Compound & Symmetry & Case & Functional & Remark & Result \\
\hline
KBa2O6I & Fm-3m & - & HSE06 & doubtful & hole mass (harmonic mean over directions) 2.405 m_e \\
TiPt2S3Se3 & R3 & on the lattice of TiSn2S3Se3 & AM05 & - & calculated smallest direct gap 0.923 eV \\